First-principles data

Formula, Space group, Case, Functional, CBM effective mass [m_e]
C4H10N4Se2, P-1, at 4 GPa, rev-vdW-DF2, 2.22